[r2SCAN] scandium indium sulfide ScInS3 [I41/amd, no. 141]: clamped-ion permittivity ε_∞ computed with the r2SCAN functional = 6.30
[r2SCAN] moganite (SiO2) [C2/c, no. 15]: clamped-ion permittivity ε_∞ computed with the r2SCAN functional = 2.38; vs observed: SiO2 (amorphous): electronic permittivity 2.13 (293 K, square of refractive index)
[r2SCAN] barium tin oxide BaSnO2 [C2/c, no. 15]: clamped-ion permittivity ε_∞ computed with the r2SCAN functional = 5.16
[r2SCAN] MoTeSe [P-3m1, no. 164]: clamped-ion permittivity ε_∞ computed with the r2SCAN functional = 14.41
[r2SCAN] HfSe2S [P21/m, no. 11]: clamped-ion permittivity ε_∞ computed with the r2SCAN functional = 10.68
[r2SCAN] CuZn3InS5 [P1]: clamped-ion permittivity ε_∞ computed with the r2SCAN functional = 6.15
[r2SCAN] Sr3GeO5 [P4/ncc, no. 130]: clamped-ion permittivity ε_∞ computed with the r2SCAN functional = 3.31
[r2SCAN] Ti3Sn7O20 [Cmmm]: clamped-ion permittivity ε_∞ computed with the r2SCAN functional = 4.77